First-principles data

Formula & Space group & System & Theory & Remark & Result \\
\hline
triclinic C$_{10}$H$_{13}$O$_{11}$Pr & P$\bar{1}$ & (100) surface plane, H (out of CH$_2$O$_2$) termination above H (out of 3 H), 2 O, half a layer of O, 2 H (out of 3 H), H, CHO$_2$ (out of CH$_2$O$_2$) and O & r²SCAN+rVV10 & 4f levels left out & energy of occupied surface states above the valence band maximum 0.15 eV; tensile surface stress τ averaged over in-plane directions 0.2 N/m \\
orthorhombic Zr$_6$GaC$_4$ & Cmcm & (021) surface plane, Zr termination above C, Zr, ZrC, Zr, Zr and ZrC & r2SCAN & - & electron work function 3.3 eV \\
monoclinic Ge$_3$SeS$_2$ & P2$_1$/m & fluorine at the sulfur position (F$_{S}$), crystallographic site 2e, x/a = 0.95, y/b = 0.25, z/c = 0.61 & r²SCAN+rVV10 with HSE06 band edges & - & (+1/-1) thermodynamic transition level above the valence band edge 0.41 eV; (+1/-1) thermodynamic transition level below the conduction band edge 0.49 eV \\
antiperovskite Ti$_3$AlN & - & neutral titanium-site vacancy (V$_{Ti}$), in the titanium-rich limit & r2SCAN & - & defect formation enthalpy ΔH$_f$ 1.6 eV \\
Cu$_2$Hg$_{0.25}$Co$_{0.75}$GeS$_4$ & I$\bar{4}$2m & random mixed crystal & r2SCAN & - & average sphere-integrated spin moment magnitude per Co atom 2.25 μ_B \\
alpha-quartz silicon(IV) oxide & P3$_2$21 & complex formed by gallium at the silicon position and gallium at the silicon position (Ga$_{Si}$–Ga$_{Si}$) & PBE0 & the host may rearrange around Ga_Si–Ga_Si(+1) & binding energy (positive means attraction) for (Ga$_{Si}$-Ga$_{Si}$)$^{+1}$ formed from Ga$_{Si}^{0}$ + Ga$_{Si}^{+1}$ 0.96 eV \\
MgCd3S4 & P-43m & interstitial S & r²SCAN+rVV10 with HSE06 band edges & - & (+2/+1) thermodynamic transition level above the valence band edge 0.29 eV; (+2/+1) thermodynamic transition level below the conduction band edge 2.40 eV; (+1/0) thermodynamic transition level above the valence band edge 0.64 eV; (+1/0) thermodynamic transition level below the conduction band edge 2.06 eV \\
monoclinic SnRuS & P2$_1$/c & (11$\bar{1}$) surface plane, S termination above Sn & r2SCAN & - & tensile surface stress τ averaged over in-plane directions 0.7 N/m \\